Ca$_2$AuO$_2$Br (space group #166), (11-20) surface, 5.7 Å thick film by r²SCAN+D4 -> IP 4.21 eV
Tl$_2$HSBr (space group #11), (100) surface, 6.0 Å thick film by DFT-r2SCAN -> IP 5.15 eV
BeTl2SiTe4 (space group I-42m), (100) surface, 8.3 Å film by DFT-PBEsol -> IP 5.32 eV
silver antimony sulfide (AgSbS$_2$) (space group #99), (100) surface, 11.0 Å thick film by DFT-HSE06 -> IP 5.26 eV
Cs$_2$GeF$_2$Cl$_4$ (space group #139), (100) surface, 14.0 Å thick film by DFT (LDA) -> IP 6.82 eV
RuIr$_2$Cu$_2$Al$_4$ (space group #119), (100) surface, 4.0 Å thick film by optB88-vdW -> IP 4.66 eV
Nb$_3$TeCl$_7$, neutral Cl vacancy defect (site 2 of 3) in a sheet, 33 atoms/cell by DFT-PBEsol (remark: doubtful) -> IP 4.65 eV
Ca$_2$NbN$_3$ (space group #15), (001) surface, 7.9 Å thick film by DFT-r2SCAN -> IP 3.64 eV
Sn$_2$PtSe$_6$ (space group #148), 2D sheet, 2-layer by DFT-HSE06 -> IP 6.53 eV
strontium dithionate (SrS$_2$O$_6$), 2D sheet by DFT-PBEsol -> IP 8.09 eV
CuPbF$_6$ (space group #148), (11-20) surface, 10.8 Å thick film by DFT-PBEsol -> IP 8.21 eV
CaBi$_2$S$_4$, neutral Bi vacancy defect in a sheet, 28 atoms/cell by HISS (remark: doubtful) -> IP 6.81 eV
Pb2SnS2Te (space group P-3m1), (10-10) surface, 11.1 Å film by DFT-PBEsol (remark: doubtful: the cell's symmetry or starting geometry may have kept it from a lower structure) -> IP 4.79 eV
CuC$_4$N$_2$H$_4$Cl$_2$ (space group #12), 2D sheet, 3-layer by HSE06+D3 -> IP 6.92 eV
rock-salt silver fluoride, (001) surface, 4.9 Å thick film by rev-vdW-DF2 -> IP 6.05 eV
Al$_6$Te$_5$Se, 2D sheet by DFT-r2SCAN (remark: doubtful) -> IP 5.30 eV
ZrSnPtS6 (space group Cm), sheet, 2 layers by r²SCAN+rVV10 -> IP 6.68 eV
RhAsS (space group Pca21), (010) surface, 11.5 Å film by DFT-PBEsol -> IP 4.93 eV
RaI$_4$ (space group #2), (100) surface, 17.4 Å thick film by DFT-PBEsol -> IP 5.62 eV
PdSeO3, sheet by r²SCAN+rVV10 -> IP 4.87 eV
α-cesium perrhenate (space group #141), (001) surface, 14.7 Å thick film by DFT-r2SCAN -> IP 7.69 eV
Mg$_2$HgZnS$_4$ (space group #121), (100) surface, 5.7 Å thick film by HISS+SOC -> IP 6.84 eV
InGaSeTe (space group #186), 2D sheet, 3-layer by MS1 (remark: doubtful) -> IP 5.74 eV
cadmium iodide (CdI$_2$), Br replacing I in a sheet, 1 out of 24 by HISS -> IP 7.37 eV
K$_2$PdS$_2$ (space group #55), (100) surface, 13.6 Å thick film by DFT (LDA) -> IP 3.80 eV
BaTeS$_3$ (space group #62), (001) surface, 22.0 Å thick film by DFT-HSE06 -> IP 5.38 eV
Ga$_2$AlP$_2$Sb (space group #44), (010) surface, 12.0 Å thick film by DFT-r2SCAN -> IP 4.85 eV
pyrite-type zinc peroxide, (110) surface, 3.4 Å thick film by DFT-HSE06 -> IP 7.16 eV
tetragonal silver gallium sulfide, (110) surface, 12.0 Å thick film by DFT (LDA) -> IP 6.17 eV
PbFI (space group #129), 2D sheet, 2-layer by MS-PBEl -> IP 6.52 eV
ScCuOS (space group #129), (101) surface, 9.9 Å thick film by DFT (LDA) -> IP 4.77 eV
YSiTe$_3$ (space group #162), 2D sheet, 2-layer by optB88-vdW -> IP 5.79 eV